First-principles data

Calculations on LaAuOTe (Cmme) with DFT-r2SCAN yield a shear modulus μ of 31.1 GPa, a Young's modulus of 81.5 GPa, a ν of 0.31, a density of 8.58 g cm⁻³, a bulk modulus under hydrostatic loading of 71.1 GPa and an elastic anisotropy (universal index) of 0.79.

Calculations on LaMnFeSi2 (I-4m2) with DFT-r2SCAN yield a shear modulus μ of 72.1 GPa, a Young's modulus of 172 GPa, a ν of 0.19, a density of 5.74 g cm⁻³, a bulk modulus under hydrostatic loading of 91.8 GPa and an elastic anisotropy (universal index) of 0.29.

Calculations on La2YInN (P4/mmm) with r²SCAN+rVV10 yield a shear modulus μ of 51.0 GPa, a Young's modulus of 125 GPa, a ν of 0.23, a density of 6.50 g cm⁻³, a bulk modulus under hydrostatic loading of 77.5 GPa and an elastic anisotropy (universal index) of 0.22.

With DFT-r2SCAN, we obtain for NiPdCu4 (P4/mmm) a shear modulus μ of 42.3 GPa, a Young's modulus of 118 GPa, a ν of 0.39, a density of 9.79 g cm⁻³, a bulk modulus under hydrostatic loading of 177 GPa and an elastic anisotropy (universal index) of 27.